Calculated properties

Re2IrAl2 (space group I4/mmm) | r2SCAN, with independent particles | thin-film extinction coefficient (k) at λ = 193 nm: 2.21 | 193 nm refractive index (RI) of the film: 2.02 | layer thickness d (OD = 3, λ = 193 nm): 48 nm
IrBaO<sub>3</sub> (space group C2/c, No. 15) | r2SCAN, with independent particles | thin-film extinction coefficient (k) at λ = 193 nm: 1.13 | 193 nm refractive index (RI) of the film: 2.27 | layer thickness d (OD = 3, λ = 193 nm): 92 nm
WNa<sub>4</sub>O<sub>5</sub> (space group P-1, No. 2) | r2SCAN+U with the gap of HSE06, with independent particles | thin-film extinction coefficient (k) at λ = 193 nm: 1.38 | 193 nm refractive index (RI) of the film: 1.94
La2B5 (space group P21/c) | r2SCAN, with independent particles | thin-film extinction coefficient (k) at λ = 193 nm: 1.84 | 193 nm refractive index (RI) of the film: 1.74 | layer thickness d (OD = 3, λ = 193 nm): 58 nm
CaSr<sub>3</sub>Ba<sub>6</sub>Ge<sub>4</sub>N<sub>12</sub> (space group P1, No. 1) | r2SCAN with the gap of HSE06, with independent particles | thin-film extinction coefficient (k) at λ = 193 nm: 1.20 | 193 nm refractive index (RI) of the film: 2.23
Y2Ir3Cu (space group P4332) | r2SCAN, with independent particles | thin-film extinction coefficient (k) at λ = 193 nm: 2.00 | 193 nm refractive index (RI) of the film: 1.60 | layer thickness d (OD = 3, λ = 193 nm): 54 nm
In<sub>2</sub>HgS<sub>3</sub>I<sub>2</sub> (space group C2, No. 5) | r2SCAN+rVV10 with the gap of HSE06, with independent particles | thin-film extinction coefficient (k) at λ = 193 nm: 1.39 | 193 nm refractive index (RI) of the film: 2.32
Zn<sub>2</sub>Pt<sub>4</sub>TiHf (space group P4/mmm, No. 123) | r2SCAN, with independent particles | thin-film extinction coefficient (k) at λ = 193 nm: 2.14 | 193 nm refractive index (RI) of the film: 1.70 | layer thickness d (OD = 3, λ = 193 nm): 50 nm